Calculated properties

Formula	Space group	Theory	Result
Al2 Ga2 Mg1 Sr1	P-3m1, No. 164	r²SCAN	resistivity times mean free path along worst axis 19.3 ×10⁻¹⁶ Ω m²
Ag3 Cs1 Er2 Te5	Cmcm, No. 63	r2SCAN+rVV10	formation energy -1.0 eV per atom
Mn2Pd9Bi	P4/mmm	r²SCAN	field gradient Vzz (Mn) 0.03 ×10²¹ V/m²; field gradient Vzz (Bi) 6.26 ×10²¹ V/m²; field gradient's asymmetry (Bi) 0.00; quadrupole coupling size (Bi) 63.9 MHz; highest NQR line (Bi) 10.6 MHz
C10H21ClN2O	P21, No. 4	r2SCAN+rVV10 shifted to the HSE06 gap	refractive index at long wavelengths 1.66; electronic permittivity 2.77; refractive index at 589 nm 1.70; birefringence at long wavelengths 0.024; birefringence at 589 nm 0.042; Abbe number 25